First-principles data

harmonic transition-state theory on optB88-vdW//rev-vdW-DF2 predicts that scission of surface-bound Ir(CO)2 into surface-bound Ir(CO) and CO on Ir(100) (remark: the same calculation in rev-vdW-DF2 missed its lab check on barriers; DFT didn't follow the whole path) has a log10 of the forward rate constant in s⁻¹ (200 °C) of 11.6, a log10 of the forward rate constant in s⁻¹ (300 °C) of 11.7, a log10 of the forward rate constant in s⁻¹ (400 °C) of 11.8 and a log10 of the backward rate constant in s⁻¹ (300 °C, per site at unit coverages) of 9.7.
ωB97M-V//ωB97X-D3(BJ) gives the gas-phase ion-pair formation e⁻ + YH(OiPr)2 → YH(OiPr)⁺ + OiPr⁻ + e⁻ (remark: not checked against measurements) a thermochemical threshold energy at 0 K of 8.90 eV.
TASK on r2SCAN geometries gives α-Ga2O3 (R-3c) with Zr on 3.12% of the Ga sites (1.3×10²¹ cm⁻³) (periodic array of neutral dopants, at the undoped r2SCAN lattice, no spin-orbit coupling) (remark: not checked against measurements) a dopant scattering potential for electrons (rms matrix element times cell volume, between states 0.70 Å⁻¹ apart and 1.31 eV from the band edge) of 52 eV Å³.
RPBE on r2SCAN geometries predicts that scandium diffusing by the vacancy mechanism in AlTi2C [P63/mmc] (on Al's site, paired with a vacancy of Al) (remark: not checked against measurements; a structure wasn't relaxed in its final electronic state; activation energies built on it missed their lab check) has a migration barrier (within the (001) plane) of 0.96 eV and a top of the highest hop in which the guest moves (above the lowest guest-vacancy pair) of 0.74 eV.
LAK on r2SCAN geometries gives α-Ga2O3 (R-3c) with Sn/(Sn+Ga) = 6.25% (2.6×10²¹ cm⁻³) (periodic array of neutral dopants, at the undoped r2SCAN lattice, no spin-orbit coupling) (remark: not checked against measurements) a Fermi level above the conduction band edge of 1.695 eV.
r2SCAN molecular dynamics gives a knocked-on hafnium atom in HfO2 (monoclinic baddeleyite structure, axes a < b < c, β = 99°, bonded to 7 O, 192-atom cell at 0 K, kicked along [-1 0.71 -0.52], 22° from pointing at a bonded neighbour, on a line that passes 0.8 Å from the O atom 4.9 Å ahead, one trajectory after a recoil of 32.6 eV) a distance of the struck atom from its site (at 92.64 fs) of 2.59 Å, a distance of the struck atom from its site (at 139.06 fs) of 2.68 Å, a distance of the struck atom from its site (at 205.8 fs) of 2.41 Å, a distance of the struck atom from its site (at 310.79 fs) of 1.82 Å, a distance of the struck atom from its site (at 464.54 fs) of 0.50 Å and a distance of the struck atom from its site (at 697.03 fs) of 0.38 Å.
r2SCAN predicts that an isolated 1.1 nm thick (0001) slab of NbSi2 [P6222] (5 atomic layers) has a density of states at the Fermi level of 0.892 states/(eV atom).
TASK on r2SCAN geometries gives Cd-substituted GaAlAs2 (P-4m2, 6.25% of Ga atoms replaced, dopant density 6.8×10²⁰ cm⁻³) (ordered alloy, periodic array of neutral dopants, at the undoped r2SCAN lattice, no spin-orbit coupling) (remark: not checked against measurements) a number of free holes per dopant of 1.
rev-vdW-DF2 predicts that Zr(N(CH3)2)3Cp adsorbed on Al-terminated D023-ZrAl3(110) (remark: this method missed its lab check) has a formation energy (against Zr(N(CH3)2)3Cp(g)) of -1.64 eV and a formation energy (against Zr(s), CH4(g), NH3(g) and H2(g)) of 7.50 eV.
LAK on r2SCAN geometries predicts that an O atom (bonded to 1 In and 2 Ga; 3.86 Å from the defect) at interstitial H (charge -1; as a hydroxyl; nearest metals Ga at 2.5 Å, Ga at 2.6 Å, In at 2.9 Å, In at 3.1 Å and Ga at 3.3 Å) in amorphous In-Ga-O with In:Ga = 1:2 (remark: such values missed their lab check; a learned potential made the glass; it may ionize in a larger cell; metals trap two of the electrons, and in HSE06 such forms are almost never as stable as charge +1) has a quadrupole coupling C_Q of ¹⁷O of 4.95 MHz.
r2SCAN + one-dimensional multiphonon theory with HSE06 coupling gives the hydrogen–carbon complex (H_i–C_N) in β-Si3N4 [P63/m] (on the N site with 3 Si neighbours at a mean 1.74 Å, net spin 1 μB at charge -1 and 0 μB at charge -2, in a metastable form at charge -1) (remark: one charge is never the lowest (negative U); the pair isn't bound at some charges; one vibration describes it poorly; such values missed their lab check badly, and real capture can be far faster) a direct multiphonon capture cross-section at 300 K (electron capture at charge -1) of 7.8e-19 cm².
ωB97M-V/SMD//B3LYP-D4 predicts that the second transition state of water attack on the GeO2 model cluster Ge(OGeH3)2(OH)-OGeH3 in aqueous solution (Ge–O cleavage pathway) (3 further explicit waters, in pure water, associative path; at this point: Ge-O breaks) has a Ge-O Wiberg bond order (bond to the leaving group) of 0.17, an intrinsic atomic orbital charge on the central Ge of 1.72 e and an intrinsic atomic orbital charge on the leaving O of -0.82 e.
TASK on r2SCAN geometries predicts that the P-4m2 phase of InAlP2 in which beryllium substitutes for 12.5% of the indium atoms (1.4×10²¹ dopants per cm³) (ordered alloy, periodic array of neutral dopants, at the undoped r2SCAN lattice, no spin-orbit coupling) (remark: the same calculation in HSE06 missed its lab check) has an optical effective mass (undoped host with as many holes in rigid bands) of 0.676 m_e and a unscreened plasma energy (undoped host with as many holes in rigid bands) of 1.67 eV.
optB88-vdW on rev-vdW-DF2 geometries predicts that an ordered monolayer of the phosphonic acid C10H6F17O3P (R-PO(OH)2 → RPO3H* + H*, R = 1H,1H,2H,2H-perfluorodecyl, H* on a surface anion) on bare rutile TiO2(110) (3.49 molecules per nm², 2 per cell) (remark: not checked against measurements; sensitive to the slab's thickness) has a reaction energy per molecule (from the uncoated surface and the gas, negative if favourable) of -3.33 eV.
ωB97M(2) with measured sublimation enthalpies and rev-vdW-DF2's formation energy of the solid gives the reaction ScCp3(g) + SiH3N(CH3)2(g) → ScSi(s) + 3 CpH(g) + CH3NCH2(g) + 1/2 H2(g) (remark: the same calculation in ωB97M-V missed its lab check) a reaction enthalpy at 298 K of 3.02 eV.
HISS predicts that Ca on Ga's site next to P on N's site in wurtzite GaN [P63mc] (net spin 1 μB at charge +2 and 0 μB at charge +1, in a metastable form at charge +1) (remark: it has rearranged away from the named sites; one charge is never the lowest (negative U); such values missed their lab check) has a relaxation energy (charge +2, from the geometry of charge +1) of 0.83 eV, a Huang Rhys factor (charge +2, from the geometry of charge +1) of 27, an effective phonon energy (charge +2, along the +2/+1 configuration coordinate) of 27 meV, a relaxation energy (charge +1, from the geometry of charge +2) of 0.87 eV, a Huang Rhys factor (charge +1, from the geometry of charge +2) of 28 and an effective phonon energy (charge +1, along the +2/+1 configuration coordinate) of 27 meV.